{"compound": "amorphous InGaZnO4 with a low mass density of 5.53 g cm⁻³", "system": "Zn atom (bonded to 4 O at 1.87 to 2.04 Å), quenched structure 3, no defects", "method": "r²SCAN", "remark": "such values missed their lab check; a learned potential made the glass", "QCC C_Q for Zn-67 [MHz]": 28.6, "quadrupolar asymmetry": 0.70}